Computed values

formula  space group  case  functional  remark  result
KZn4P3  R-3m  Se substituting for P (6-fold site), 1 in 12  HSE  doubtful: it includes the strain energy of another functional's geometry  substitution energy -0.02 eV
Cr9Ru4  R-3m, no. 166  -  HSE  -  density of electronic states g(E) within roughly 0.4 eV on either side of the Fermi level 0.582 states/eV per atom